Crystal; System; Method; Remark; Quadrupole coupling C_Q of ¹⁷O [MHz]
amorphous Ga-Zn oxide (Ga:Zn = 1:2); "O atom (bonded to 4 Zn; 2.94 Å from the defect) at an O vacancy (charge 0; the missing O was bonded to 1 Ga and 3 Zn; nearest metals Ga at 1.4 Å, Zn at 2.0 Å, Zn at 2.4 Å, Zn at 2.5 Å and Ga at 3.4 Å)"; HSE06 on r²SCAN geometries; "such values missed their lab check; a learned potential made the glass; includes a lasting rearrangement of the glass"; 2.64